HSE06@PBE run on ordered Mg0.5Zn0.5O (space group R-3m) finished: theoretical band gap = 4.47 eV [experiment: Mg0.5Zn0.5O (alloy): band gap = 4.5 eV (film, metastable solid solution)]